DFT results

PET-OMat-S (machine-learned potential) predicts that a Li substitutional on In (Li_In) in thortveitite-type indium disilicate (1 of 6 replaced) has a ΔE_sub of 3.35 eV.
r2SCAN+rVV10 predicts that a sheet of In2ZrSe3 [P21/m] (2 layers) has a cleavage energy of 0.43 J m-2.
DFT-HSE06 gives a Pb4SnSe2Te3(010) slab [Cm] (slab thickness = 8.9 Å) a surface energy of 0.21 J m-2.
DFT-PBEsol predicts that Cd4Hg2SeSTe4 [C222] has a volume of 31.6 Å^3/atom.
mBEEF predicts that CrNi4 [I4/m] (remark: doubtful: it includes the strain energy of another functional's geometry) has an E_form of 0.11 eV/atom.
MACE-MPA-0 (machine-learned potential) gives a Bi substitutional on Sn (Bi_Sn) in BaSrHgSn [F-43m] (1 of 8 replaced) a ΔE_sub of -0.45 eV.
DFT-r2SCAN predicts that a Te substitutional on P (Te_P) in MnFe4B2P [Fmmm] (1 of 4 replaced) has a density of states within about 0.4 eV of the Fermi energy of 0.530 states/eV per atom, a spin polarization near the Fermi level of -21.99 %, a net magnetic moment of the simulation cell (spin only) of 44.42 μ_B and a largest on-site spin moment of 2.865 μ_B.
DFT-PBEsol predicts that In4Hf3O12 [P1] has an E_onset (α = 10 μm⁻¹) of 3.943 eV, a reflectance at 589 nm of 15.55 %, a refractive index at a wavelength of 589 nm of 2.302, an extinction coefficient κ (λ = 589 nm) of 0.000, a refractive index at a wavelength of 193 nm of 2.381 and an extinction coefficient κ (λ = 193 nm) of 1.075.
DFT-HSE06 predicts that an Y3ScAl4(110) slab [P4/mmm] (slab thickness = 9.9 Å) has a work function φ of 3.25 eV.
DFT-r2SCAN predicts that GdV2O4 [I41/amd] (remark: not the ground state) has a density of states within about 0.4 eV of the Fermi energy of 0.284 states/eV per atom, a spin polarization near the Fermi level of 98.95 % and a largest on-site spin moment of 6.774 μ_B.
DFT-r2SCAN gives LaRuIn4 [Pmma] a volume of 23.6 Å^3/atom.
DFT-r2SCAN gives RuIr [P-6m2] a volume of 13.9 Å^3/atom.